Within DFT-HSE06, the C6H12Ga4O18P6 (011) surface (space group P-1) (half a plane of O termination above O, P, H, GaHO, half a plane of O and C, from the bulk band edges) is found to have an electron affinity χ of 4.65 eV.
The (111) surface of cubic Sc2O3 (space group Ia-3) (ending in 3 O over 3 O and 3 O, from the bulk band edges) was studied in DFT-r2SCAN, where its electron affinity χ equals 2.31 eV.
the Mg4MnTe4Se (110) surface (space group I-4) (half a plane of Te termination above Mg, from the bulk band edges) was studied in r2SCAN+rVV10, where its electron affinity χ equals 3.54 eV.
the KAlAs2O7 (010) surface (space group P-1) (half a plane of K2O2 termination above AsO, from the bulk band edges) was studied in DFT-HSE06, where its electron affinity χ equals 2.16 eV.
the FeAl2 (010) surface (space group Fddd) (Al termination above Fe, from the bulk band edges) was studied in DFT-r2SCAN, where its electron affinity χ equals 4.50 eV.
Within DFT-r2SCAN, the GeO2 (100) surface (space group Pna2_1) (O termination above Ge, O and O, from the bulk band edges) is found to have an electron affinity χ of 4.03 eV.
The (100) face of kukharenkoite-(La) (Ba2La(CO3)3F) (2 O termination above O, from the bulk band edges) was studied in DFT-r2SCAN, where its electron affinity χ equals 1.26 eV.
Within DFT-HSE06, the Ag2GeTe2S (110) surface (space group Cmc2_1) (GeTeS termination above Ag, from the bulk band edges) is found to have an electron affinity χ of 4.79 eV.
the rhombohedral BaBiO3 (0001) surface (half a plane of Bi termination above BaO3, from the bulk band edges) was studied in DFT-r2SCAN, where its electron affinity χ equals 3.13 eV.
The (100) surface of HfW2O8 (space group P213) (ending in 2 O over O and W, from the bulk band edges) was studied in DFT-r2SCAN, where its electron affinity χ equals 4.97 eV.
Within DFT-HSE06, the (10-2) surface of Bi3SbTe6 (space group P21/m) (ending in Te over Te and SbTe2, from the bulk band edges) is found to have an electron affinity χ of 4.31 eV.
Within DFT-r2SCAN, the tetragonal PtS (100) surface (half a plane of PtS2 termination above Pt, from the bulk band edges) is found to have an electron affinity χ of 5.22 eV.
Within DFT-HSE06, the CaAl2Si2-type BaMg2As2 (0001) surface (half a plane of Ba termination above As, from the bulk band edges) (remark: The ionisation energy lies outside the usual range, so it may be wrong) is found to have an electron affinity χ of 0.04 eV.
the NaCdSb (100) surface (space group Pnma) (Na termination above Cd, from the bulk band edges) was studied in DFT-HSE06, where its electron affinity χ equals 2.58 eV.
the Au2O3 (010) surface (space group Fdd2) (O termination above Au, from the bulk band edges) was studied in DFT-HSE06, where its electron affinity χ equals 4.92 eV.
the FeHP2O7 (001) surface (space group P2_1/c) (H termination above Fe, from the bulk band edges) was studied in DFT-HSE06, where its electron affinity χ equals 6.60 eV.
The (110) surface of Bi3CuO6 (space group P2/m) (ending in O over O and BiO, from the bulk band edges) was studied in DFT-HSE06, where its electron affinity χ equals 4.75 eV.
The (001) surface of SbN2F5 (space group Immm) (ending in 2 F over SbN2F, from the bulk band edges) was studied in r2SCAN+rVV10, where its electron affinity χ equals 5.61 eV.
Within DFT-r2SCAN, the orthorhombic Ca2Si (100) surface (space group Pnma) (Ca termination above Ca and 2 Si, from the bulk band edges) is found to have an electron affinity χ of 1.83 eV.
the LaMn2O5 (100) surface (space group Pbam) (LaO2 termination above MnO2, from the bulk band edges) was studied in DFT-HSE06, where its electron affinity χ equals 2.78 eV.
Within DFT-HSE06, the Gd3Y13O24 (001) surface (space group C2) (Gd3YO6 termination above YO2, from the bulk band edges) is found to have an electron affinity χ of 0.07 eV.
Within DFT-HSE06, the Mg2InSbN4 (110) surface (space group Pmn2_1) (InN termination above MgN, from the bulk band edges) is found to have an electron affinity χ of 3.37 eV.
Within r2SCAN+rVV10, the Mg3In2Se6 (11-20) surface (space group R3) (Se (out of MgSe) termination above Mg2Se (out of Mg2Se2) and In2Se3, from the bulk band edges) is found to have an electron affinity χ of 4.49 eV.
Within DFT-HSE06, the Y2(SO4)3 (01-12) surface (space group R-3c) (O termination above SO2, from the bulk band edges) is found to have an electron affinity χ of 1.55 eV.